Calculated properties

| compound | case | method | remark | absolute IR intensity A per cell (E-field perpendicular to the surface) [km/mol] |
|---|---|---|---|---|
| α-cristobalite SiO$_2$(101) surface with 4.9 single silanol groups per nm² | band of the O-H stretch of weakly hydrogen-bonded OH bonded to Si (the higher in wavenumber of 2 such; 3 modes per cell) at the reacting site before the step O-H* + HfBr4 → O-HfBr3* + HBr, 1.6 nm² cell | rev-vdW-DF2 | not checked against measurements | 8.3 |